formula, functional, remark, "shortest B-Ru distance (adsorbate B, surface Ru) [Å]", "shortest H-Ru distance (adsorbate H, surface Ru) [Å]", "shortest N-Ru distance (adsorbate N, surface Ru) [Å]", "shortest C-Ru distance (adsorbate C, surface Ru) [Å]", B–H bond distance in the adsorbate [Å], B–N bond distance in the adsorbate [Å]
BHN(C(CH3)(NCH3))(CH3)* on Ru(10-11), rev-vdW-DF2, "some starts fell apart, so it may be short-lived", 2.16, 1.96, 2.12, 2.11, 1.37, 1.51